Ge(111) saturated with one H on every outermost Ge atom, reaction Ge-H* + WF6 → Ge-WF5* + HF (ligand exchange on a hydrogen-ended surface), A = 1.25 nm² per surface cell | r²SCAN+rVV10 | d(W-Ge) of the new bond, product 2.63 angstrom